Computed values

Compound	Space group	Functional	Remark	Energy of mixing from NiSi2 and RhSi2 in the Fm-3m structure [meV/atom]
NiRh3Si8	Pm-3m	DFT-r2SCAN	doubtful	-27.17